First-principles data

Formula & Case & Functional & Remark & Result \\
\hline
Sn in place of one Nb atom 0.7 Å below the Si-terminated NbSi2(10-12) surface & Sn relaxes off the site & r²SCAN+rVV10 on rescaled rev-vdW-DF2 geometries & the same calculation in rev-vdW-DF2 missed its lab check on pure metals & substitution energy referenced to solid α-Sn and solid Nb 1.66 eV; solute segregation energy (zero at the corresponding site 4.1 Å deep, negative where this site is more stable) -3.25 eV \\
Ta in place of one W atom 3.1 Å below the Si-terminated tetragonal WSi2(112) surface & - & rev-vdW-DF2 & this method missed its lab check on pure metals & substitution energy of Ta for W relative to bulk Ta and bulk W -0.10 eV; solute segregation energy (zero at the corresponding site 5.1 Å deep, negative where this site is more stable) -0.02 eV \\
W substituting for one Si atom at a depth of 1.9 Å in Co/Si-terminated CoSi$_{2}$(110) & - & r²SCAN+rVV10 on rescaled rev-vdW-DF2 geometries & the same calculation in rev-vdW-DF2 missed its lab check on pure metals & substitution energy of W for Si relative to bulk W and bulk Si 0.95 eV; solute segregation energy (zero at the corresponding site 3.8 Å deep, negative where this site is more stable) -0.21 eV \\
I in place of one Co atom 3.0 Å below the Co/Si-terminated CoSi(100) surface & I relaxes off the site & BEEF-vdW on rescaled rev-vdW-DF2 geometries & the same calculation in rev-vdW-DF2 missed its lab check on pure metals; the clean slab may be magnetic; metastable, as a structure with a displaced host atom lies over 1 eV lower & formation energy of substitutional I on the Co site, with μ_I from gas-phase HI − ½ H$_{2}$ and μ_Co from ferromagnetic bulk Co 7.40 eV \\
Si-doped Ru(10-10) (one substitutional Si in the topmost layer) & - & rev-vdW-DF2 & this method missed its lab check on pure metals & substitution energy of Si for Ru relative to bulk Si and bulk Ru -1.96 eV; solute segregation energy (zero at the corresponding site 4.6 Å deep, negative where this site is more stable) -1.67 eV \\
Cu-doped Ir(100) (one substitutional Cu in the topmost layer) & - & r²SCAN+rVV10 on rescaled rev-vdW-DF2 geometries & the same calculation in rev-vdW-DF2 missed its lab check on pure metals; the real surface reconstructs, unlike this one & substitution energy of Cu for Ir relative to bulk Cu and bulk Ir -0.18 eV; solute segregation energy (zero at the corresponding site 3.8 Å deep, negative where this site is more stable) -0.63 eV \\
H in place of one Ti atom 1.8 Å below the Si-terminated C54-TiSi2(111) surface & axes a < b < c, H sits at the side of the vacancy, whose formation is included & RPBE on rescaled rev-vdW-DF2 geometries & the same calculation in rev-vdW-DF2 missed its lab check on pure metals; the clean surface is partly reconstructed; metastable, as the impurity lies lower away from the site & substitution energy (H taken from gaseous ½ H2, Ti returned to solid Ti) 3.17 eV; solute segregation energy (zero at the corresponding site 4.7 Å deep, negative where this site is more stable) -0.74 eV \\
Ge in place of one Al atom in the top plane of the Al-terminated NiAl(100) surface & - & rev-vdW-DF2 & this method missed its lab check on pure metals; the clean slab may be magnetic & substitution energy of Ge for Al relative to bulk Ge and bulk Al 0.11 eV \\